r2SCAN+U+rVV10 run on RbKFe2Cl6 [C2/c] finished: Neel temperature = 6.5 K, mean field temperature = 26 K, Curie Weiss temperature = -28 K